Simulation summary

## LaCeInGe2 [Cmmm]
DFT (LDA) results
average DOS within approximately ±0.4 eV of the Fermi level: 2.307 states/eV per atom
DOS spin polarization near E_F: 31.33 %
maximum atom-resolved spin moment: 0.470 μ_B

## La2YSb2 [P4/mbm], point defect Ga_Sb, substituted fraction x = 1/16
DFT (r2SCAN) results
average DOS within approximately ±0.4 eV of the Fermi level: 0.789 states/eV per atom

## Cr3B2 [P4/mbm], point defect Cr_B^×, 30 atoms/cell
hybrid DFT (HSE06) results
average DOS within approximately ±0.4 eV of the Fermi level: 0.422 states/eV per atom

## La2Au3Zn4Ga [P-4m2], In substituting for Zn (site 1 of 3), 1 in 16
DFT (r2SCAN) results
average DOS within approximately ±0.4 eV of the Fermi level: 0.580 states/eV per atom

## Ta5WMo6 [Immm], neutral Mo vacancy (next to 7 Ta and 1 W), 24-atom cell
vdW-DF-cx results
average DOS within approximately ±0.4 eV of the Fermi level: 0.742 states/eV per atom

## Ca2Ir3Si [R-3m], point defect Vac_Ca^×, 24 atoms/cell
vdW-DF results
average DOS within approximately ±0.4 eV of the Fermi level: 0.749 states/eV per atom

## TiCuNiAl [F-43m]
DFT-PBEsol results
average DOS within approximately ±0.4 eV of the Fermi level: 0.520 states/eV per atom

## FeGa [R-3m]
DFT (r2SCAN) results
average DOS within approximately ±0.4 eV of the Fermi level: 0.448 states/eV per atom
DOS spin polarization near E_F: -56.86 %
maximum atom-resolved spin moment: 2.713 μ_B

## La2BiS [R-3m]
DFT (r2SCAN) results
average DOS within approximately ±0.4 eV of the Fermi level: 0.453 states/eV per atom

## Fe2NiZnN [P4/mmm], point defect Mn_Ni, dopant: Mn, 25%
DFT-PBEsol results
remark: doubtful: the cell isn't fully relaxed
average DOS within approximately ±0.4 eV of the Fermi level: 0.893 states/eV per atom
DOS spin polarization near E_F: -19.57 %
net spin magnetic moment per cell: 13.67 μ_B
maximum atom-resolved spin moment: 1.566 μ_B

## Ba2Mg3Ag [R-3m], point defect Vac_Ag^×, 24 atoms/cell
TASK results
average DOS within approximately ±0.4 eV of the Fermi level: 0.751 states/eV per atom

## Ca2Pt2In3Ga [Cm], point defect Ta_Ca (next to 3 Ga, 7 In and 3 Pt), substituted fraction x = 1/8
DFT (r2SCAN) results
average DOS within approximately ±0.4 eV of the Fermi level: 0.398 states/eV per atom

## VWRu6 [P-6m2], neutral W-on-Ru antisite (site 2 of 2), 24-atom cell
OFR2 results
average DOS within approximately ±0.4 eV of the Fermi level: 0.997 states/eV per atom

## BaPt2As2 [I4/mmm], point defect Vac_Pt^× (4-fold site), 30 atoms/cell
DFT (LDA) results
average DOS within approximately ±0.4 eV of the Fermi level: 0.371 states/eV per atom

## Y2Pd4ZnSi3 [P-4m2]
hybrid DFT (HSE06) results
average DOS within approximately ±0.4 eV of the Fermi level: 0.410 states/eV per atom

## Sr3NbAl2O9 [P-3m1], point defect La_Sr (site 2 of 2), dopant: La, 16.7%
MS-B86bl results
average DOS within approximately ±0.4 eV of the Fermi level: 0.277 states/eV per atom

## rutile VO2 [P4_2/mnm], point defect Se_O, dopant: Se, 25%
DFT (r2SCAN) results
average DOS within approximately ±0.4 eV of the Fermi level: 0.423 states/eV per atom
DOS spin polarization near E_F: 80.96 %
net spin magnetic moment per cell: 2.016 μ_B
maximum atom-resolved spin moment: 1.101 μ_B

## La2PtAuZn4 [Amm2], Cu substituting for Pt, 1 in 4
hybrid DFT (HSE06) results
average DOS within approximately ±0.4 eV of the Fermi level: 0.434 states/eV per atom

## isoferroplatinum (FePt3), point defect Sc_Pt, dopant: Sc, 8.33%
hybrid DFT (HSE06) results
remark: not the ground state
average DOS within approximately ±0.4 eV of the Fermi level: 0.415 states/eV per atom
DOS spin polarization near E_F: -22.63 %
net spin magnetic moment per cell: 17.33 μ_B
maximum atom-resolved spin moment: 3.679 μ_B

## CsGaP [Immm]
DFT (LDA) results
average DOS within approximately ±0.4 eV of the Fermi level: 0.226 states/eV per atom

## Mg2AuGa2 [C2/m]
TM results
average DOS within approximately ±0.4 eV of the Fermi level: 0.311 states/eV per atom

## Pt3Ni5GeSi3 [Pm], point defect O_i^×, 24 atoms/cell
DFT (LDA) results
average DOS within approximately ±0.4 eV of the Fermi level: 0.317 states/eV per atom

## BaYMn4P4 [P4/mmm]
hybrid DFT (HSE06) results
average DOS within approximately ±0.4 eV of the Fermi level: 0.375 states/eV per atom
DOS spin polarization near E_F: -19.37 %
maximum atom-resolved spin moment: 3.542 μ_B

## Cu3Sn [P63/mmc], Co substituting for Sn, 1 in 6
hybrid DFT (HSE06) results
average DOS within approximately ±0.4 eV of the Fermi level: 0.230 states/eV per atom
DOS spin polarization near E_F: -1.31 %
net spin magnetic moment per cell: 2.076 μ_B
maximum atom-resolved spin moment: 2.028 μ_B

## L12 ScAl3, point defect Vac_Al^×, 32 atoms/cell
WC results
average DOS within approximately ±0.4 eV of the Fermi level: 0.358 states/eV per atom

## ScRh2CoB [P4/mmm]
hybrid DFT (HSE06) results
average DOS within approximately ±0.4 eV of the Fermi level: 0.284 states/eV per atom
DOS spin polarization near E_F: -22.69 %
maximum atom-resolved spin moment: 1.860 μ_B

## CaIn3 [P6_3/mmc], point defect Na_Ca, substituted fraction x = 1/6
r²SCAN+SOC results
average DOS within approximately ±0.4 eV of the Fermi level: 0.471 states/eV per atom

## VNbMo2O10 [P4mm], neutral O vacancy (next to 1 Mo and 1 V), 28-atom cell
hybrid DFT (HSE06) results
average DOS within approximately ±0.4 eV of the Fermi level: 0.004 states/eV per atom
net spin magnetic moment per cell: 4 μ_B
maximum atom-resolved spin moment: 1.485 μ_B

## LaYRu2Zn [Cm]
hybrid DFT (HSE06) results
average DOS within approximately ±0.4 eV of the Fermi level: 0.465 states/eV per atom

## Mn2Ni3Ge [R-3m], point defect O_i^×, 24 atoms/cell
DFT-PBEsol results
average DOS within approximately ±0.4 eV of the Fermi level: 0.707 states/eV per atom
DOS spin polarization near E_F: -17.84 %
net spin magnetic moment per cell: 31.63 μ_B
maximum atom-resolved spin moment: 3.579 μ_B

## Ti6C2N [P4_2/mnm]
N12 results
average DOS within approximately ±0.4 eV of the Fermi level: 0.630 states/eV per atom

## HfTa2Nb2 [R-3m], neutral Nb vacancy, 35-atom cell
hybrid DFT (HSE06) results
average DOS within approximately ±0.4 eV of the Fermi level: 0.972 states/eV per atom